Computed values

β-Si3N4(0001) with 6.0 NH2 and 6.0 NH per nm², Si atom (in H8NSi3; bonded to 2 H and N, and to N of the surface) of the adsorbed product of the step N-H* + SiH3(NSi2H6) → N-SiH2(NSi2H6)* + H2, coverage 0.67 per nm² / r2SCAN on r2SCAN+rVV10 geometries (remark: the product may have lower forms) / ground-state Bader charge of Si: 2.87 e / q_Bader(Si) with the core hole (hole charge included): 2.43 e / increase in the adsorbate's Bader electron population with the core hole (an overestimate of the charge transfer): 0.34
adsorbate-free Cu(111), Si atom (bonded to 3 O and C) of intact adsorbed (3-aminopropyl)triethoxysilane, coverage 0.67 per nm² / r2SCAN on r2SCAN+rVV10 geometries / ground-state Bader charge of Si: 3.10 e